formula  case  theory  remark  passivation reaction energy (negative if exothermic) exchanging atoms with black P and Ge (Fermi level at mid-gap of Ge) [eV]
undercoordinated Ge site (one dangling bond, three bonds to Ge) occupied by P instead of Ge near the interface between a film of Al2O3 and its Ge(001) substrate  0.5 Å inside the Ge from interface 2, where its bottom (001) surface meets Al2O3  HSE06  one site in one model; not checked against measurements  -0.63